DFT results

Crystal  Space group  Method  Remark  Result
ZnSiAsP  Cc  HSE06 with spin–orbit coupling  -  thermopower S (undoped, T = 900 K) -162 μV K⁻¹
CdZn$_{2}$O$_{3}$  Cc, No. 9  r²SCAN with spin–orbit coupling  The undoped crystal's own electrons and holes change the coefficient by 10 μV/K or more up to 10¹⁸ per cm³ at 600 K and up to 10¹⁹ at 900 K, and the second set's often at heavier doping and lower temperature too. Those values, of which some even have their sign reversed, hang on the gap, and on giving electrons and holes the same relaxation time. r2SCAN usually makes a gap too narrow. HSE06 gives these bands a gap of 1.72 eV  thermopower S (undoped, T = 300 K) -802 μV K⁻¹; thermopower S (undoped, T = 600 K) -367 μV K⁻¹; thermopower S (undoped, T = 900 K) -234 μV K⁻¹